## AsGaSZn (space group #160), temperature: 300, mass of: S, mass: 75.0
Boltzmann equation in r²SCAN+rVV10, with S's mass set to 75 results
average lattice thermal conductivity at 300 K (BTE, r2SCAN) with the atomic mass of one element changed: 18.36 W/m-K
largest eigenvalue of κ_lat (r2SCAN, phonon BTE, T = 300 K, one element's mass altered): 18.54 W/m-K
lowest directional κL at 300 K (r2SCAN, phonon BTE, mass of one element altered): 18.02 W/m-K
κ_lat anisotropy ratio (max/min) at 300 K from the r2SCAN phonon BTE with mass substitution on a single element: 1.03
mean phonon thermal conductivity of the isotopically pure crystal at 300 K from the Boltzmann transport equation in r2SCAN, with the mass of one element altered: 18.90 W/m-K
mean relative phonon linewidth at 300 K (BTE, r2SCAN, one element's mass changed): 0.80 %

## CsO6SbTe (space group #74), temperature: 300, mass of: Cs, mass: 2.0
Boltzmann equation in r²SCAN, with Cs's mass set to 2 results
average lattice thermal conductivity at 300 K (BTE, r2SCAN) with the atomic mass of one element changed: 9.77 W/m-K
largest eigenvalue of κ_lat (r2SCAN, phonon BTE, T = 300 K, one element's mass altered): 10.31 W/m-K
lowest directional κL at 300 K (r2SCAN, phonon BTE, mass of one element altered): 9.42 W/m-K
κ_lat anisotropy ratio (max/min) at 300 K from the r2SCAN phonon BTE with mass substitution on a single element: 1.10
mean phonon thermal conductivity of the isotopically pure crystal at 300 K from the Boltzmann transport equation in r2SCAN, with the mass of one element altered: 9.83 W/m-K
mean relative phonon linewidth at 300 K (BTE, r2SCAN, one element's mass changed): 1.48 %

## chalcopyrite ZnGeP2 (space group I-42d), temperature: 300, mass of: P, mass: 74.9
Boltzmann equation in r²SCAN, with P's mass set to 74.9 results
average lattice thermal conductivity at 300 K (BTE, r2SCAN) with the atomic mass of one element changed: 28.39 W/m-K
largest eigenvalue of κ_lat (r2SCAN, phonon BTE, T = 300 K, one element's mass altered): 28.41 W/m-K
lowest directional κL at 300 K (r2SCAN, phonon BTE, mass of one element altered): 28.35 W/m-K
κ_lat anisotropy ratio (max/min) at 300 K from the r2SCAN phonon BTE with mass substitution on a single element: 1.00
mean phonon thermal conductivity of the isotopically pure crystal at 300 K from the Boltzmann transport equation in r2SCAN, with the mass of one element altered: 29.61 W/m-K
mean relative phonon linewidth at 300 K (BTE, r2SCAN, one element's mass changed): 0.46 %

## Cu2InGaTe4 (space group I-4), temperature: 300, mass of: Ga, mass: 27.0
Boltzmann equation in r²SCAN+rVV10, with Ga's mass set to 27 results
average lattice thermal conductivity at 300 K (BTE, r2SCAN) with the atomic mass of one element changed: 8.32 W/m-K
largest eigenvalue of κ_lat (r2SCAN, phonon BTE, T = 300 K, one element's mass altered): 8.54 W/m-K
lowest directional κL at 300 K (r2SCAN, phonon BTE, mass of one element altered): 7.89 W/m-K
κ_lat anisotropy ratio (max/min) at 300 K from the r2SCAN phonon BTE with mass substitution on a single element: 1.08
mean phonon thermal conductivity of the isotopically pure crystal at 300 K from the Boltzmann transport equation in r2SCAN, with the mass of one element altered: 8.47 W/m-K
mean relative phonon linewidth at 300 K (BTE, r2SCAN, one element's mass changed): 1.16 %